First-principles data

beta-Si3N4 (P63/m), C on N's site next to C on Si's site, charge +2, C1 but nearly Cs symmetry; r²SCAN; mean bond length d_C–N over 2 bonds of the defect C that forms the shortest single C–N contact: 1.372 Å; carbon–nitrogen distance for the 3rd shortest bond at the defect: 1.448 Å; net spin magnetic moment: 1 μB